Simulation summary

Calculations on CaMg<sub>2</sub>Sb<sub>2</sub> (calcium magnesium antimonide) in P-3m1 (biaxial ε<sub>∥</sub> = +0.5%, (0001) plane) with PBEsol yield a strain normal to the (0001) plane of -0.337 %. With r2SCAN, we obtain for SiSn in P-6m2 (biaxial ε<sub>∥</sub> = +0.75%, (0001) plane) a strain normal to the (0001) plane of -0.223 %.